formula & system & method & remark & result \\
\hline
m-HfO$_2$($\bar{1}$11) (hydroxylated, terminal OH 2.3/nm², bridging OH 2.3/nm²) & ordered monolayer of the silanetriol C8H20O3Si (O-H* + R-Si(OH)3 → O-Si(OH)2R* + H2O, R = octyl) & r2SCAN+rVV10 on rev-vdW-DF2 geometries & this kind of calculation missed its lab check; the silanes aren't cross-linked; at one density or more, protons moved, so the layer isn't quite the equation's product; at one density or more, includes a rearrangement of the surface & packing density with the lowest energy per molecule (out of 2.29 and 4.58) 2.29 molecules/nm² \\
amorphous In-Ga oxide (In:Ga = 2:1) & O atom (bonded to 1 In and 2 Ga at 1.83 to 2.21 Å), defect-free, quenched sample 4 & LAK on r2SCAN geometries & such values missed their lab check; a learned potential made the glass & quadrupole coupling C_Q of ¹⁷O 4.53 MHz \\